DFT results

Compound; Space group; System; observed; Method; Remark; Result
Ga3SeS2; C2/m; +1.6% biaxial strain in the (010) plane, other dimensions held; -; DFT (LDA); -; harmonic mean of the directional hole effective masses 0.319 m₀
Ni3Cs2P2I2; Fmm2; -; -; DFT (LDA); -; harmonic mean of the directional hole effective masses 3.147 m₀
rock-salt LiCl; Fm-3m; at 3 GPa; LiCl (Fm-3m) at ambient pressure: melting point 598 °C; DFT (r2SCAN); -; "harmonic mean of the directional hole effective masses 1.251 m₀; melting temperature 1359 K"
lithium silver fluoride (LiAgF2); Cm; -; -; AM05; doubtful; harmonic mean of the directional hole effective masses 3.495 m₀